Calculated properties

Q: What does HSE06 give for Na3RhH4 (Cmcm)?
A: The theoretical bandgap is 1.5 eV.

Task: estimate the HSE06 result for Ag2 Cs3 F9 K1 (P-3m1, trigonal).
Answer: theoretical bandgap 1.1 eV

Task: estimate the HSE06 result for Na3 O4 Rh1 (P2/c, monoclinic).
Answer: theoretical bandgap 0.9 eV

Q: What does HSE06 give for Ag1 F5 Si1 (C2/c, monoclinic)?
A: The theoretical bandgap is 5.3 eV.

Q: What does HSE06 give for As1 Ga4 Sb3 (I-42m, tetragonal)?
A: The theoretical bandgap is 0.9 eV.
Experimentally, GaAs0.25Sb0.75 (alloy, F-43m) has a band gap of 0.68 eV (polycrystal, 300 K, optical).

Q: What does HSE06 give for Mn1 O6 Sc2 Ti1 (R3, rhombohedral)?
A: The theoretical bandgap is 3.7 eV.

Task: estimate the HSE06 result for As2 O11 Te3 (P-1, triclinic).
Answer: theoretical bandgap 4.7 eV

Q: What does r2SCAN give for Mn4 Sb3 (C2/m, monoclinic)?
A: The theoretical bandgap is 0.0 eV.

Task: estimate the r2SCAN result for O8 Ti1 Zn4 Zr1 (C2/m, monoclinic).
Answer: theoretical bandgap 2.2 eV

Task: estimate the r2SCAN result for Ba3Y2WO9 (Immm).
Answer: theoretical bandgap 2.4 eV

Task: estimate the HSE06 result for Rb4La3USe8 (R-3m).
Answer: theoretical bandgap 1.3 eV

Q: What does HSE06 give for Cl1 In1 O3 Te1 (P2₁/c, monoclinic)?
A: The theoretical bandgap is 4.4 eV.

Q: What does HSE06 give for I1 Ir1 S1 (Pmmn, orthorhombic)?
A: The theoretical bandgap is 1.0 eV.

Q: What does HSE06 give for ZnCr(BO3)2 (R-3)?
A: The theoretical bandgap is 1.8 eV.

Task: estimate the HSE06 result for Ba1 O14 P4 V2 (P-1, triclinic).
Answer: theoretical bandgap 3.2 eV

Task: estimate the HSE06 result for C2H2N10Rb2 (P21/c).
Answer: theoretical bandgap 5.6 eV

Q: What does r2SCAN give for Pd2 Si2 Yb1 (I4/mmm, tetragonal)?
A: The theoretical bandgap is 0.0 eV.
Experimentally, it has a band gap of 0 eV (ThCr2Si2 type, a metal, no gap).

Task: estimate the GW (G0W0 from r2SCAN) result for tellurium (R-3, rhombohedral).
Answer: theoretical bandgap 0.8 eV
Measurements on Te (trigonal) find a band gap of 0.33 eV (thermal gap).

Task: estimate the r2SCAN result for C3 Ge3 Nb2 Ta4 (C2/c, monoclinic).
Answer: theoretical bandgap 0.0 eV

Task: estimate the r2SCAN result for P5 Sc1 Zr4 (I4/mmm, tetragonal).
Answer: theoretical bandgap 0.0 eV

Q: What does HSE06 give for Ni1 Si1 Te1 (Pca2₁, orthorhombic)?
A: The theoretical bandgap is 0.0 eV.

Task: estimate the r2SCAN result for Mg2CuAu3 (Cmmm).
Answer: theoretical bandgap 0.0 eV

Q: What does HSE06 give for C2 Dy1 K1 O6 (C2/c, monoclinic) (remark: 4f levels left out)?
A: The theoretical bandgap is 6.2 eV.

Q: What does HSE06 give for Ag2 Ge1 Mn1 S4 (I-42m, tetragonal)?
A: The theoretical bandgap is 1.9 eV.

Q: What does HSE06 give for RbNiCl3 (P63/mmc)?
A: The theoretical bandgap is 4.4 eV.

Task: estimate the HSE06 result for Al1 La1 O6 W1 (P312, trigonal).
Answer: theoretical bandgap 4.6 eV

Q: What does GW (G0W0 from HSE06) give for bismuth oxytelluride (I4/mmm, tetragonal)?
A: The theoretical bandgap is 0.5 eV.

Q: What does HSE06 give for Rb3Ba2US6 (C2/m)?
A: The theoretical bandgap is 2.7 eV.

Task: estimate the HSE06 result for S4 Te1 Zr1 (Pmn2₁, orthorhombic).
Answer: theoretical bandgap 1.6 eV

Task: estimate the HSE06 result for Cs1 H4 Rb3 (I4/mmm, tetragonal).
Answer: theoretical bandgap 3.4 eV

Q: What does HSE06 give for C₁₀H₅F₄MnO₂ (P-1, triclinic)?
A: The theoretical bandgap is 4.8 eV.

Task: estimate the HSE06 result for Ba3O(CO4) (I4/mcm).
Answer: theoretical bandgap 5.3 eV